Calculated properties

r2SCAN+rVV10 predicts that Fddd TiGe₂(010) on top of P4₂/mnm FeGa₃(111), fit 2 (remark: this method failed a lab check: work of separation) has a work of separation of 2.16 J/m².